First-principles data

## C<sub>32</sub>H<sub>26</sub>N<sub>2</sub>O<sub>4</sub> (P-1, no. 2)
SevenNet-0+D3(BJ) (machine-learned potential) results
remark: doubtful: it relaxed to a cell whose proportions differ from the given one's by over 8%
bulk modulus: 18 GPa

## V<sub>3</sub>Mn<sub>4</sub>Ga (R-3m, no. 166)
MACE-MPA-0 (machine-learned potential) results
bulk modulus: 223 GPa

## Bi4Se3 (C2/m)
PET-OMat-S (machine-learned potential) results
bulk modulus: 17 GPa

## Pt<sub>3</sub>Cu<sub>2</sub> (R-3m, no. 166)
r2SCAN meta-GGA results
bulk modulus: 226 GPa

## Ta2W3Co4 (P-3m1)
PET-OMat-S (machine-learned potential) results
bulk modulus: 224 GPa

## gallium(II) sulfide (P-3m1, no. 164)
rev-vdW-DF2 results
bulk modulus: 33 GPa
measured: GaS (P63/mmc): bulk modulus 37 GPa

## Fe<sub>6</sub>ZnSi (R-3m, no. 166)
PET-OMat-S (machine-learned potential) results
bulk modulus: 107 GPa

## MgLa<sub>2</sub>NbO<sub>6</sub> (R-3, no. 148)
PET-OMat-S (machine-learned potential) results
bulk modulus: 147 GPa

## MnCo2Al (Fm-3m)
HSE12 results
remark: doubtful
bulk modulus: 103 GPa

## GaAsAl<sub>4</sub>N<sub>2</sub>P<sub>4</sub> (Cm, no. 8)
DFT (PBEsol) results
bulk modulus: 90 GPa

## ordered K<sub>0.5</sub>Rb<sub>2.5</sub>CuBr<sub>2</sub> (C2/m, no. 12)
HSE06 hybrid DFT results
bulk modulus: 10 GPa

## InSbSe<sub>2</sub> (C2/c, no. 15)
MACE-MPA-0 (machine-learned potential) results
bulk modulus: 46 GPa

## Ru<sub>2</sub>RhNiAl<sub>4</sub> (P4mm, no. 99)
DFT (PBEsol) results
bulk modulus: 203 GPa

## Y<sub>2</sub>SeH<sub>4</sub> (R-3m, no. 166)
MACE-MPA-0 (machine-learned potential) results
bulk modulus: 75 GPa

## Fe<sub>2</sub>CoNi<sub>8</sub> (C2/m, no. 12)
SevenNet-l3i5 (machine-learned potential) results
bulk modulus: 169 GPa

## NiPd<sub>5</sub> (C2/m, no. 12)
EAM (force field) results
bulk modulus: 190 GPa

## InGaAl4Sb2As4 (C2/m, monoclinic)
PET-OMat-S (machine-learned potential) results
bulk modulus: 59 GPa

## CsHgTlCl6 (P312)
r2SCAN meta-GGA results
bulk modulus: 15 GPa

## Nb2TaC2 (C2/c)
PET-OMat-S (machine-learned potential) results
bulk modulus: 228 GPa

## Ca<sub>2</sub>Co<sub>3</sub>Cd (R-3m, no. 166)
DFT (PBEsol) results
bulk modulus: 85 GPa

## Sn3CdS4 (Pm-3m), on the lattice of Sn3ZnS4
DFT-LDA results
bulk modulus: 81 GPa

## RbAlBiH (P3m1)
DFT (PBEsol) results
bulk modulus: 24 GPa

## TiWNiSi<sub>3</sub> (Amm2, no. 38)
MACE-MPA-0 (machine-learned potential) results
remark: doubtful: it relaxed to a cell whose proportions differ from the given one's by over 8%
bulk modulus: 145 GPa

## Cu<sub>2</sub>GeSeS<sub>2</sub> (Cc, no. 9)
DFT (PBEsol) results
bulk modulus: 79 GPa